Calculated properties

Q: What does DFT-PBEsol give for a carbon-on-oxygen substitution in anti-ThCr2Si2-type La$_{2}$BiO$_{2}$ (25% C doping)?
A: The unit-cell edge length c is 14.47 Å, the ⟨d⟩ from the doped site to its 4 NNs is 2.366 Å and the ΔV/V (per-atom volumes) is 8.515 %.

Task: estimate the PBE+D3(BJ) result for InSb$_{3}$Te$_{6}$ (Cm, #8).
Answer: unit-cell edge length c 19.67 Å, crystallographic density D$_{x}$ 6.672 g/cc, mean nearest-neighbour distance 3.003 Å and In–neighbour distance averaged over the 6 closest atoms 3.010 Å

Task: estimate the DFT-r2SCAN result for wurtzite LiBr (P63mc).
Answer: unit-cell edge length c 6.669 Å

Task: estimate the DFT-PBE result for KAlF$_{4}$ (potassium tetrafluoroaluminate) (I$\bar{4}$m2, #119) (remark: doubtful).
Answer: unit-cell edge length c 3.727 Å

Task: estimate the DFT-PBEsol result for MgZnGe$_{2}$O$_{4}$ (Pm, #6) (remark: doubtful).
Answer: unit-cell edge length c 6.742 Å

Q: What does DFT-PBEsol give for an iron-on-gallium substitution in GaAs (gallium arsenide) (I$\bar{4}$m2, #119) (doped at 1 in 16, biaxially strained by +3% in the (001) plane) (remark: doubtful)?
A: The unit-cell edge length c is 5.458 Å.

Task: estimate the DFT-r2SCAN result for a phosphorus-on-germanium substitution in ordered Si$_{1.5}$Ge$_{0.5}$C (I$\bar{4}$m2, #119) (1 out of 5) (remark: doubtful).
Answer: unit-cell edge length c 14.41 Å

Q: What does DFT-PBEsol give for a phosphorus-on-oxygen substitution in GeO$_{2}$ (germanium dioxide) (I4$_{1}$/amd, #141) (1 out of 20)?
A: The unit-cell edge length c is 9.123 Å, the ⟨d⟩ from the doped site to its 3 NNs is 2.240 Å and the ΔV/V (per-atom volumes) is 5.218 %.

Task: estimate the DFT-r2SCAN result for In substituting for Si (site 3 of 3) in Si5C3Ge2 (I-4m2) (10% In).
Answer: unit-cell edge length c 25.46 Å, ⟨d⟩ from the doped site to its 2 NNs 2.237 Å and ΔV/V (per-atom volumes) 3.028 %

Task: estimate the DFT-PBEsol result for a tin-on-antimony substitution in ZnSb$_{2}$O$_{4}$ (zinc antimonite) (P4$_{2}$/mbc, #135) (1 out of 8).
Answer: unit-cell edge length c 6.089 Å, ⟨d⟩ from the doped site to its 3 NNs 2.050 Å and ΔV/V (per-atom volumes) -0.748 %

Task: estimate the DFT-r2SCAN result for Nb substituting for Ti (site 3 of 3) in ZrTi3O8 (Pm) (1 in 6) (remark: doubtful).
Answer: unit-cell edge length c 9.124 Å

Q: What does DFT-PBE give for a zinc-on-indium substitution in InBP$_{2}$ (P$\bar{4}$m2, #115) (1 out of 8) (remark: doubtful)?
A: The unit-cell edge length c is 5.600 Å.

Q: What does r²SCAN+rVV10 give for Bi substituting for Hf in HfSnS4 (P-3m1) (1 in 4) (remark: doubtful: two programs disagree under rev-vdW-DF2)?
A: The unit-cell edge length c is 11.85 Å and the ΔV/V (per-atom volumes) is 2.448 %.

Q: What does DFT-PBEsol give for a nitrogen-on-oxygen substitution (site 2 of 4) in ordered Hf$_{0.25}$Zr$_{0.75}$O$_{2}$ (P$\bar{4}$m2, #115) (12.5% N doping)?
A: The unit-cell edge length c is 10.27 Å, the ⟨d⟩ from the doped site to its 2 NNs is 2.156 Å and the ΔV/V (per-atom volumes) is 2.526 %.

Q: What does PBE+D3(BJ) give for an antimony-on-cadmium substitution in CdCl$_{2}$ (cadmium chloride) (R$\bar{3}$m, #166) (25% Sb doping)?
A: The unit-cell edge length c is 17.26 Å, the ⟨d⟩ from the doped site to its 6 NNs is 2.878 Å and the ΔV/V (per-atom volumes) is 5.885 %.

Q: What does rVV10 give for SnI$_{2}$ (tin(II) iodide) (R$\bar{3}$m, #166) (remark: doubtful)?
A: The unit-cell edge length c is 21.07 Å.